Computed values

a-In–Ga–Zn–O with cation ratio In:Ga:Zn = 2:1:2, Ga atom (bonded to 4 O; 3.50 Å from the defect) at interstitial H (charge -1; as a hydroxyl; nearest metals Zn at 2.3 Å, Zn at 2.4 Å, In at 2.4 Å, Zn at 2.5 Å and Ga at 3.3 Å) by LAK on r2SCAN geometries (remark: such values missed their lab check; a learned potential made the glass; it may ionize in a larger cell; metals trap two of the electrons, and in HSE06 such forms are almost never as stable as charge +1) → C_Q(⁷¹Ga) -11.2 MHz
a-InGaO (In:Ga = 1:5), Ga atom (neighbours O at 1.79, 1.85 and 2.00 Å; H at 1.52 Å; nearest metal Ga at 3.18 Å; 1.52 Å from the defect) at an O vacancy holding one H (charge -1; as H on metal; the missing O was bonded to 1 In and 2 Ga; nearest metals Ga at 1.8 Å, In at 2.1 Å, Ga at 2.1 Å, Ga at 3.4 Å and Ga at 3.6 Å) by r²SCAN (remark: such values missed their lab check; a learned potential made the glass; metals trap two of the electrons, and in HSE06 such forms are almost never as stable as charge +1) → C_Q(⁷¹Ga) 37.9 MHz, quadrupolar asymmetry 0.85
amorphous In-Ga oxide (In:Ga = 1:2), Ga atom (bonded to 5 O; 3.53 Å from the defect) at an O vacancy holding one H (charge -1; as H on metal; the missing O was bonded to 2 In and 1 Ga; nearest metals In at 1.9 Å, In at 1.9 Å, Ga at 1.9 Å, In at 3.3 Å and Ga at 3.5 Å) by HSE06 on r2SCAN geometries (remark: such values missed their lab check; a learned potential made the glass; metals trap two of the electrons, and in HSE06 such forms are almost never as stable as charge +1; the sign means little, as η is near 1) → C_Q(⁷¹Ga) -13.3 MHz
a-In–Ga–Zn–O with cation ratio In:Ga:Zn = 2:3:1, Ga atom (bonded to 4 O; 3.22 Å from the defect) at an O vacancy holding two H (charge 0; as two H on metals; the missing O was bonded to 1 In and 2 Ga; nearest metals Ga at 2.0 Å, In at 2.1 Å, Ga at 2.5 Å, In at 3.0 Å and Ga at 3.4 Å) by LAK on r2SCAN geometries (remark: such values missed their lab check; a learned potential made the glass) → C_Q(⁷¹Ga) -19.8 MHz
a-GaZnO (Ga:Zn = 5:1), Ga atom (bonded to 4 O; 2.32 Å from the defect) at interstitial H (charge +1; as a hydroxyl; nearest metals Ga at 2.3 Å, Ga at 2.4 Å, Ga at 2.7 Å, Ga at 2.9 Å and Ga at 3.0 Å) by LAK on r2SCAN geometries (remark: such values missed their lab check; a learned potential made the glass) → C_Q(⁷¹Ga) 18.8 MHz
a-In–Ga–Zn–O with cation ratio In:Ga:Zn = 3:2:1, Ga atom (bonded to 5 O; 3.87 Å from the defect) at an O vacancy holding two H (charge 0; as two H on metals; the missing O was bonded to 2 In and 2 Ga; nearest metals Ga at 1.6 Å, Ga at 1.9 Å, In at 2.9 Å, In at 3.4 Å and In at 3.5 Å) by r²SCAN (remark: such values missed their lab check; a learned potential made the glass; includes a lasting rearrangement of the glass) → C_Q(⁷¹Ga) -17.8 MHz, quadrupolar asymmetry 0.17
a-GaZnO (Ga:Zn = 2:1), Ga atom (bonded to 4 O; 2.65 Å from the defect) at interstitial H (charge -1; as H on metal; nearest metals Ga at 1.5 Å, Zn at 2.2 Å, Ga at 2.7 Å, Ga at 3.2 Å and Zn at 3.7 Å) by r²SCAN (remark: such values missed their lab check; a learned potential made the glass; usually not the lowest form at this charge) → C_Q(⁷¹Ga) 14.7 MHz, quadrupolar asymmetry 0.58
amorphous In-Ga oxide (In:Ga = 2:1), Ga atom (bonded to 4 O; 3.00 Å from the defect) at an O vacancy (charge 0; the missing O was bonded to 1 In and 2 Ga; nearest metals In at 1.8 Å, Ga at 1.8 Å, Ga at 2.7 Å, Ga at 3.0 Å and In at 3.6 Å) by r²SCAN (remark: such values missed their lab check; a learned potential made the glass; the structure isn't a minimum in HSE06; it may ionize in a larger cell) → C_Q(⁷¹Ga) 24.7 MHz, quadrupolar asymmetry 0.51